| Compound | Symmetry | Case | Functional | Remark | Result |
|---|---|---|---|---|---|
| reactant complex of the gas-phase oxidative addition Rh(C2H4)(acac) + HF → RhH(C2H4)(acac)F | - | singlet; acac: acetylacetonate | PW6B95-D3(BJ)//ωB97X-D3(BJ) | not checked against measurements | enthalpy at 298 K relative to the separated reactants -54.0 kJ/mol |
| clean (001)-oriented C54 TiSi$_{2}$ surface | - | C atom (bonded to 3 H and C; one of 6 alike) of intact adsorbed Ti(OiPr)4, 0.64 nm⁻² coverage | r²SCAN on r²SCAN+rVV10 geometries | the thin slab distorts; the surface is metastable, as it has a lower form; the hole is probably overscreened in this small cell; a charge-transfer final state, so the main line may lie higher | Bader charge of C (with the core hole, counting its charge) -1.09 e; adsorbate's gain of Bader electrons with the core hole (which overstates the charge transfer) 0.49 |
| gaseous SbCl2(NHMe) | - | name: dichloro(methylamido)antimony | binary-encounter-Bethe (BEB) theory on G0W0 levels//ωB97X-D3(BJ) | not checked against measurements | electron-impact ionization rate coefficient (Maxwellian electrons, kT = 2 eV) 4.4e-16 m³/s; electron-impact ionization rate coefficient (Maxwellian electrons, kT = 3 eV) 3.8e-15 m³/s; electron-impact ionization rate coefficient (Maxwellian electrons, kT = 5 eV) 2.5e-14 m³/s; electron-impact ionization rate coefficient (Maxwellian electrons, kT = 10 eV) 1.3e-13 m³/s |
| zircon-type ZrSiO$_{4}$ | - | V$_{Zr}$–F$_{O}$ pair, charge 0, spin 1/2, about C1 symmetry, nucleus: O with 1 Si at 1.61 Å and 2 Zr at 2.15 to 2.28 Å, 2.72 Å from the atom with the most spin | PBEsol on HSE06 geometries | this charge is never the stable one | isotropic ¹⁷O hyperfine coupling a -0.62 MHz; axial ¹⁷O hyperfine coupling b (A∥ = a + 2b) -6.90 MHz; net spin on the atom (in its Voronoi cell) 0.041 electrons |
| bare Mo(110) surface | - | reaction CCTBA → CO* + C11H10Co2O5* (dissociative adsorption), 1.12 nm² supercell | r²SCAN+rVV10 | not checked against measurements | adsorption energy before reaction (negative if bound) -6.01 eV; reaction energy (from the separated reactants to the product) -5.76 eV; reaction energy (from the separated reactants to the product, at the best site found) -8.01 eV |
| α-aluminium oxide | R-3c | Na$_{Al}$ center, charge 0, spin 1, about C1 symmetry, nucleus: Al with 6 O at 1.78 to 2.03 Å, 1.96 Å from the atom with the most spin, mean of 2 alike | DD-PBE0 on HSE06 geometries | - | quadrupole coupling eQVzz/h of ²⁷Al 4.78 MHz; net spin on the atom (in its Voronoi cell) -0.007 electrons |
| 4H-carborundum | P6$_{3}$mc | Ti$_{Si}$–O$_{C}$ pair, global-minimum configuration found for each charge state | r²SCAN | not checked against measurements | lowest principal value of the elastic dipole (positive if it expands the crystal) (charge +2, Fermi level at the valence band top) -6.6 eV; middle principal value of the elastic dipole (positive if it expands the crystal) (charge +2, Fermi level at the valence band top) 6.0 eV; highest principal value of the elastic dipole (positive if it expands the crystal) (charge +2, Fermi level at the valence band top) 13.2 eV |
| amorphous Ga$_{2}$O$_{3}$ (a-Ga$_{2}$O$_{3}$) | - | O atom (bonded to 3 Ga; 2.29 Å from the defect) at an O vacancy holding one H (charge +1; as H on metal; the missing O was bonded to 3 Ga; nearest metals Ga at 1.6 Å, Ga at 2.8 Å, Ga at 3.0 Å, Ga at 3.1 Å and Ga at 3.3 Å) | r²SCAN | such values missed their lab check; a learned potential made the glass | quadrupole coupling C_Q of ¹⁷O 6.33 MHz; field-gradient asymmetry η 0.53 |
| freestanding (001)-oriented monoclinic ZrO$_{2}$ (P21/c) thin film with a thickness of 6 cation layers | - | dopants in the second cation layer: 1 Hf for Zr in a bare 2×1 cell of 54 Å² | r²SCAN+rVV10 | not checked against measurements | mean effective coordination number of Hf 6.8; mean bond length of Hf 2.125 Å; mean Bader charge of Hf 2.64 e; mean change in the bond vectors far from the dopants 0.00 Å |
| AlPt | P2$_{1}$3 | self-supporting film (orientation (100), thickness 0.73 nm), 6 layers, Al/Pt on both surfaces, cut plane 0.92 Å above the next Al/Pt layer, 4.2 F per nm² as an ordered adlayer on the top surface, 300 K, current ∥ less conductive in-plane <100>, atom-resolved via projection onto atomic spheres | r²SCAN | - | share of the ballistic conductance (on the adsorbed F) 1.3 %; share of the ballistic conductance (layer 1 from the top, Al/Pt) 17.3 %; share of the ballistic conductance (layer 2 from the top, Al/Pt) 18.8 %; share of the ballistic conductance (layer 3 from the top, Al/Pt) 15.7 %; share of the ballistic conductance (layer 4 from the top, Al/Pt) 14.1 %; share of the ballistic conductance (layer 5 from the top, Al/Pt) 17.9 % |
| amorphous gallium zinc oxide with an atomic Ga:Zn ratio of 1:5 | - | Ga atom (bonded to 4 O; 2.54 Å from the defect) at interstitial H (charge +1; as a hydroxyl; nearest metals Zn at 2.4 Å, Ga at 2.5 Å, Zn at 2.6 Å, Zn at 2.6 Å and Zn at 2.8 Å) | r²SCAN | such values missed their lab check; a learned potential made the glass; includes a lasting rearrangement of the glass | quadrupole coupling C_Q of ⁷¹Ga -14.9 MHz; field-gradient asymmetry η 0.84 |
| a-SiO$_{2}$ surface at a coverage of 4.1 OH/nm² | - | band of the bend of CH bonded to two C and Ru (the 3rd highest in wavenumber of 3 such; 5 modes per cell) at the reacting site before the step O-H* + O-Ru(EtCp)* → (O)2Ru* + EtCpH (earlier: Ru(EtCp)(dmpd) binds at O-H and loses dmpd as Hdmpd; dmpd = 2,4-dimethylpentadienyl), 1.5 nm² surface cell | r²SCAN+rVV10 | not checked against measurements; one small patch, and a learned potential made the glass | infrared intensity (per cell, field normal to the surface) 8.4 km/mol |
| Ge(111), each top Ge atom capped by one Cl, after adsorption of 6.4 Cl nm⁻² | - | 1.25 nm² supercell | r²SCAN+rVV10 | a rebuilt layer, which a real surface needn't reach; this method missed its lab check on level shifts | shift of the vacuum level from the unmodified surface (against the potential deep in the slab) -0.05 eV |
| a-InGaZnO (In:Ga:Zn = 1:3:6) | - | O atom (neighbours Ga at 1.93 Å (which has 3 O), Zn at 1.98 Å (4 O), Zn at 2.02 Å (4 O), Zn at 2.05 Å (4 O); 3.9 Å from the defect) at an O vacancy holding one H (charge -1; as H on metal; the missing O was bonded to 1 Ga and 3 Zn; nearest metals Ga at 1.8 Å, Zn at 2.0 Å, Zn at 2.0 Å, Zn at 2.6 Å and In at 3.3 Å) | HSE06 ΔSCF on r²SCAN geometries | not checked against measurements; a learned potential made the glass; it may ionize in a larger cell; metals trap two of the electrons, and in HSE06 such forms are almost never as stable as charge +1; without the cell's charged background, about 0.2 eV higher per unit of positive charge | core-level O 1s binding-energy shift (relative to its element's mean in the defect-free film) -0.35 eV |
| amorphous Si3N4 with 4.3 F and 4.3 NH per nm² | - | etch step (*N)2(*NH)SiF + HF(g) + NH3(g) → (*N)2SiF2···*NH2 + NH3(g) (HF adding across the Si-N back bond (to *NH), with NH3 as the proton's relay), at the Si that starts bonded to F at 1.59, N at 1.69, N at 1.80 and N at 1.84 Å, 1.16 nm² cell | transition-state theory on RPBE//r²SCAN+rVV10 | r2SCAN+rVV10 missed its lab check on barriers; its edge-sharing tetrahedra may be unusually reactive; one patch of a glass that a learned potential made; one site of one small amorphous model; other bonds change too; the surface is metastable, as it has a lower form | log10 of the rate constant of crossing the barrier in s⁻¹ (from the adsorbed state, 25 °C) 1.4; log10 of the rate constant of crossing the barrier in s⁻¹ (from the adsorbed state, 250 °C) 6.2; log10 of the rate constant of crossing the barrier in s⁻¹ (from the adsorbed state, 600 °C) 8.7 |
| cubic yttrium(III) oxide | Ia-3 | O$_{i}$–O$_{i}$ pair, C1 geometry, q = 0 | RPBE at r²SCAN's lattice | - | bond length O-O (the shortest at the defect) 1.483 Å; bond length O-O (the 2nd shortest at the defect) 1.491 Å |